crystal  space group  system  theory  remark  result
MoSi2  I4/mmm, No. 139  tantalum-on-molybdenum substitution (Ta_Mo), rich limits set by the pure elements or spontaneous vacancies, ignoring other compounds  PBEsol on r2SCAN geometries  not checked against measurements; may not be converged with the cell's size  solution energy of Ta under Mo-rich conditions, relative to bulk Ta 0.38 eV; solution energy of Ta under Si-rich conditions, relative to bulk Ta -1.42 eV
isolated neutral Al–Nb diatomic system  -  lowest electronic state found, relative to the separate atoms  scalar-relativistic r2SCAN  not checked against measurements  interaction potential at an internuclear distance of 0.5 Å 1061.6 eV; interaction potential at an internuclear distance of 0.6 Å 591.6 eV; interaction potential at an internuclear distance of 0.7 Å 358.3 eV; interaction potential at an internuclear distance of 0.8 Å 232.5 eV; interaction potential at an internuclear distance of 0.9 Å 156.1 eV; interaction potential at an internuclear distance of 1 Å 104.6 eV
bare non-crystalline InGaZnO4  -  surface O atom (bonded to H, Ga and In; 0.1 Å below the adsorbate-free surface's top heavy atom) beside reacted HF (split into F (on In and Zn) and H (on O)), coverage 0.86 per nm²  HSE06 ΔSCF on r2SCAN+rVV10 geometries  its lab check passed, but had no case like this; one small patch, and a learned potential made the glass; other products may be lower  O 1s core-level binding energy (CLBE, from the surface's pre-adsorption vacuum level, aligned to one measured peak) 538.83 eV; ΔBE(O 1s) vs. the substrate peak 2.78 eV
O/W(110) with 3.5 O atoms nm⁻² adsorbed on the originally clean surface  -  reaction 1/2 O2(g) → O(surface), 0.85 nm² cell  rev-vdW-DF2//r2SCAN+rVV10  r2SCAN+rVV10 missed its lab check  avg. reaction energy, zero to current coverage -4.39 eV; incremental reaction energy, averaged from 1.2 per nm² up to this coverage -4.44 eV
Co native oxide surface model: wurtzite CoO(0001), 5.7 OH/nm², all bridging  -  reaction O-H* + Hf(NMe2)4 → O-Hf(NMe2)3* + HNMe2 (Hf(NMe2)4 = tetrakis(dimethylamido)hafnium) at a full inhibitor layer of acetylacetone (enol) (bound by Hacac + OH* → C5H7O2* + H2O; 2.8 per nm²), 1.40 nm² cell, gas at 10 Pa  transition-state theory on r2SCAN+rVV10  not checked against measurements; from a constrained structure, not a true saddle; the true top may be higher; with estimated vibrations  common logarithm of the net per-site reaction rate in s⁻¹ at 150 °C, competition from other reactions ignored -15.8; common logarithm of the net per-site reaction rate in s⁻¹ at 250 °C, competition from other reactions ignored -13.9; common logarithm of the net per-site reaction rate in s⁻¹ at 350 °C, competition from other reactions ignored -12.5
α-Al2O3  R-3c  vacancy of Al next to interstitial H, charge 0, spin 1, about C1 symmetry, nucleus: O with 4 Al at 1.86 to 2.05 Å, 4.7 Å from the atom with the most spin  PBEsol on HSE06 geometries  the ground state is unsure  ¹⁷O isotropic hyperfine coupling constant -10.3 MHz; electron–nuclear dipolar coupling constant T for ¹⁷O (A∥ = A_iso + 2T) -11.7 MHz; electric quadrupole interaction constant eQV_zz/h of O-17 3.13 MHz; integrated spin magnetization in the atom's Voronoi volume 0.144 electrons
monoclinic ZrO2  P21/c  Si on Zr's site, charge +1, spin 1/2, about C1 symmetry, nucleus: Zr with 7 O at 2.04 to 2.30 Å, 3.51 Å from the atom with the most spin  hybrid DFT (HSE06)  the isotropic part is numerically unsure by about 3 MHz; the isotropic part lacks core polarization  A(⁹¹Zr) principal value (smallest in magnitude) 2.23 MHz; intermediate-magnitude principal value of the ⁹¹Zr hyperfine tensor 3.06 MHz; largest-magnitude principal value of the ⁹¹Zr hyperfine tensor 3.34 MHz
amorphous In-Ga-Zn oxide (In:Ga:Zn = 2:1:1)  -  12 non-hydroxyl O atoms (those within 4 Å of the defect) at interstitial H (charge +1; as a hydroxyl; nearest metals Ga at 2.3 Å, Zn at 2.5 Å, In at 2.7 Å, Ga at 2.7 Å and Zn at 2.8 Å)  DFT (r2SCAN)  not checked against measurements; a learned potential made the glass; without the cell's charged background, about 0.2 eV higher per unit of positive charge  mean initial-state chemical shift in O 1s binding energy with respect to the same sites in the defect-free host 0.16 eV
pristine ruthenium (0001) substrate  -  surface Ru atom (bonded to 9 Ru, and to 2 C of the adsorbate; level with the adsorbate-free surface's top heavy atom; one of 2 alike) beside the adsorbed product of the step aniline → NHPh* + H* (aniline dissociates at a bond to H), coverage 0.99 per nm²  PBEsol ΔSCF on r2SCAN+rVV10 geometries  its lab check passed, but had no case like this; the product may have lower forms  binding energy of the Ru 3d5/2 photoemission line (zero at the Fermi level, calibrated using one measured line) 279.75 eV; ΔBE(Ru 3d5/2) vs. the substrate peak -0.24 eV
dissociation of adsorbed BHCl2 into adsorbed BHCl and Cl on Mo(111)  -  -  harmonic transition-state theory on RPBE//rev-vdW-DF2  a reactant or product has no intact minimum; further bonds break past the saddle  log10 kf(200 °C) in s⁻¹ 12.2; log10 kf(300 °C) in s⁻¹ 12.4; log10 kf(400 °C) in s⁻¹ 12.5; log10 of the reaction probability per incident gas molecule at 300 °C 0.0
diamond cubic Si  Fd-3m  Ge on Si's site next to interstitial H, charge +1, nearly C3v symmetry, local vibrational mode: the only one, an asymmetric Si-H-Ge stretch  HSE06 at r2SCAN's lattice  the structure may be metastable in r2SCAN; rough, as the stretch pulls hard on its neighbours  harmonic vibrational frequency (64-site supercell, single k-point) 2116 1/cm
bare, unpassivated (110) NiAl  -  surface Al atom (bonded to 6 Ni and 4 Al, and to O of the adsorbate; 0.1 Å above the adsorbate-free surface's top heavy atom; one of 2 alike) beside intact adsorbed SO2, coverage 1.08 per nm²  PBEsol ΔSCF on r2SCAN+rVV10 geometries  its lab check passed, but had no case like this; its calibration, in a metal, may not carry over  binding energy of the Al 2p3/2 photoemission line (zero at the Fermi level, calibrated using one measured line) 72.82 eV
antipolar o-ZrO2 (Pbca) with Si substituted at 6.25% of the cation sites  -  clamped to the polar phase's (111) plane at +3% biaxial strain, in its own lowest orientation, one quasi-random Zr30Si2O64 cell  DFT (LDA)  not checked against measurements  short lattice constant of the pseudocubic cell 5.060 Å; middle pseudocubic lattice parameter 5.077 Å; longest pseudocubic lattice parameter 5.238 Å
amorphous HfO2 with 6.7 OH per nm²  -  H2O adsorbed on a full inhibitor layer of hexanethiol (bound by HexSH + OH* → C6H13S* + H2O; 4.2 per nm²), 1.19 nm² cell  transition-state theory on ωB97M-V//r2SCAN+rVV10  r2SCAN+rVV10 missed its lab check on layers' densities and losses; one patch of a glass that a learned potential made  Arrhenius E_des for intact molecular desorption at 250 °C 0.66 eV; log10[k_des,mol (s⁻¹)] at 150 °C 8.2; log10[k_des,mol (s⁻¹)] at 250 °C 9.7; log10[k_des,mol (s⁻¹)] at 350 °C 10.7; log10[k_des,mol (s⁻¹)] at 450 °C 11.4
alpha-quartz SiO2  P3221, No. 154  carbon-on-silicon substitution complexed with a fluorine-on-oxygen substitution (C_Si–F_O), charge 0, C1 symmetry  PBEsol at r2SCAN's lattice  -  average C–O bond length over 3 bonds to the defect C 1.364 Å; F–Si bond length at the defect 1.585 Å
pristine (100) surface of TiN  -  inhibitor layer of butanethiol (bound by BuSH → C4H9S* + ½ H2), 1.78 nm² cell  r2SCAN+rVV10  this method missed its lab check on layers' densities and losses; its electronic state is in doubt  reaction energy per molecule for raising the grafting density from 3.9 to 4.5 nm⁻² -1.50 eV; reaction energy per molecule for raising the grafting density from 4.5 to 5 nm⁻² -1.35 eV; reaction energy per molecule for raising the grafting density from 5 to 5.6 nm⁻² -0.97 eV; reaction energy per molecule for raising the grafting density from 5.6 to 6.2 nm⁻² -0.10 eV